DFT-HSE06 run on monoclinic ZrO₂, vanadium-on-Zr substitution, charge 0, spin 1/2, about C1 symmetry, nucleus: Zr with 7 O at 2.04 to 2.29 Å, 3.15 Å from the atom with the most spin (remark: not checked against measurements) finished: e²qQ/h (⁹¹Zr) = -23.7 MHz, quadrupole asymmetry parameter = 0.02